DFT results

Q: What does DFT (r2SCAN) give for tungsten carbide (WC) (P-6m2) (WC-type structure, under a constant hydrostatic pressure of 4 GPa, in tension along [0001], other stresses relaxed, stress and strain counted from the hydrostatic state)?
A: The distance between the W-C neighbours that the load stretches most (at 12.5% tensile strain) is 2.288 Å.